| compound | space group | functional | elastic constant C$_{12}$ [GPa] | elastic constant C$_{13}$ [GPa] | elastic constant C$_{33}$ [GPa] | elastic constant C$_{44}$ [GPa] | largest local spin magnetic moment μ$_{spin}$ [μ_B] | Poisson's ratio (Hill) |
|---|---|---|---|---|---|---|---|---|
| FeIr$_{2}$Rh | I4/mmm, No. 139 | GGA-PBEsol | 234.2 | 207.6 | 445.9 | 219.8 | 2.594 | 0.259 |
| CoPt2Pd | P4/mmm | GGA-PBEsol | 116.3 | 188.4 | 341.4 | 117.9 | 2.016 | 0.314 |